First-principles data

regular Si atom (as a self-trapping site) near the interface of amorphous SiO2 on amorphous InGaZnO4, layer: amorphous InGaZnO₄, distance from interface 2: 0.1 Å, bonded atoms: 4 O
functional: HSE06
remark: one site in one model; shallow levels aren't counted
lowest-formation-energy charge state across the whole amorphous InGaZnO₄ band gap: 0.00 e

near-interfacial V_O in an amorphous Al₂O₃/InGaZnO₄ bilayer, both layers amorphous, 2.0 Å into the a-Al₂O₃ from interface 1
functional: TASK
remark: one site in one model; shallow levels aren't counted; the defect moves or rebonds away from this site; a lower structure may be missing
lowest-formation-energy charge state across the whole amorphous InGaZnO₄ band gap: 2 e

Ga-site Hf near the a-HfO₂/a-InGaZnO₄ interface, layer: amorphous InGaZnO₄, distance from interface 1: 1.1 Å, bonded atoms: 5 O
functional: HISS
remark: one site in one model; shallow levels aren't counted
lowest-formation-energy charge state across the whole amorphous InGaZnO₄ band gap: 1 e